Formula & Space group & Functional & Result \\
\hline
Na7LiS4 (sodium lithium sulfide) & #215 & LDA & shear modulus (Hill average) 18.88 GPa; Young's modulus (Hill average) 47.71 GPa; highest zone-centre vibration of the computed cell 301.0 cm⁻¹; energy of mixing from Li2S and Na2S in the Fm-3m structure 19.82 meV/atom; Poisson's ratio (Hill average) 0.264; longitudinal speed of sound in a polycrystal 5.511 km/s \\
Al4P3As & #160 & GFN1-xTB (tight binding) & shear modulus (Hill average) 35.52 GPa; Young's modulus (Hill average) 90.96 GPa; elastic constant C11 124.5 GPa; elastic constant C12 45.53 GPa; elastic constant C13 37.09 GPa; elastic constant C33 132.6 GPa \\
Ga2AlPSb2 & #119 & PET-OMat-S (machine-learned potential) & shear modulus (Hill average) 32.44 GPa; Young's modulus (Hill average) 80.65 GPa; elastic constant C11 102.6 GPa; elastic constant C12 19.24 GPa; elastic constant C13 36.27 GPa; elastic constant C33 82.38 GPa \\
Al3N2P & #156 & PET-MAD-S 1.6 (machine-learned potential) & shear modulus (Hill average) 75.63 GPa; Young's modulus (Hill average) 193.4 GPa; elastic constant C11 238.1 GPa; elastic constant C12 79.00 GPa; elastic constant C13 88.06 GPa; elastic constant C33 341.6 GPa \\